Within LDA, Br₂CsI₄In₂Y (P1) (-1% axial strain in the [001] direction) is found to have a volume of 40.9 Å³/atom.

Within r2SCAN, AuScS2 (R-3m) (remark: doubtful) is found to have a mean electron mass of 0.41 m_e.

CdPb₃S₃Se (Pmmm) was studied in PET-OMAD-S (machine-learned potential), where its volume equals 24.9 Å³/atom.

ordered Hg₀.₂Cd₀.₈Se₀.₂Te₀.₈ (R3m) ((0001) in-plane biaxial strain of +1.5%) was studied in Stillinger-Weber (force field) (remark: without LO-TO splitting), where its top optical phonon equals 229 cm-1.

Within MACE-MPA-0 (machine-learned potential), C₅Si₄Ta (P3m1) is found to have an energy of formation of -0.13 eV/atom.

ordered K₀.₅Rb₀.₅AgO₂ (Amm2) (at a pressure of 2.5 GPa) was studied in HSE06, where its theoretical smallest direct gap equals 2.893 eV.

Within HSE06, Mo₅TaTi₂ (I4/mmm) is found to have a density of states within about 0.2 eV of the Fermi level of 0.984 states/eV per atom.

AgIn₃La₂ (P3m1) was studied in HISS, where its lowest optical phonon at the zone centre (negative if imaginary) equals 74.99 cm⁻¹.

Within r2SCAN, Cd₅HgS₄Te₂ (P3m1) is found to have a density of 5.553 g/cm³, a mean distance to the nearest neighbour of 2.614 Å, a lattice constant a of 4.323 Å, a lattice constant c of 21.18 Å and a mean distance from the Hg site to its 4 nearest neighbours of 2.601 Å.

Within optB88-vdW, TiIrPtNi (Pmmm) is found to have an energy of formation of -0.72 eV/atom.

AsF₆Li (C2/m) was studied in r2SCAN, where its density equals 3.335 g/cm³, its mean distance to the nearest neighbour equals 1.771 Å, its lattice constant a equals 8.838 Å, its lattice constant b equals 5.296 Å, its lattice constant c equals 5.078 Å and its β of the conventional cell equals 124.9 °.

Within PBEsol, Al₂SeTe₃Zn (P1) is found to have a shear modulus (Hill average) of 21.52 GPa, a Young's modulus (Hill average) of 53.76 GPa, a Poisson's ratio (Hill average) of 0.249, a longitudinal speed of sound in a polycrystal of 3.637 km/s and a transverse speed of sound in a polycrystal of 2.103 km/s.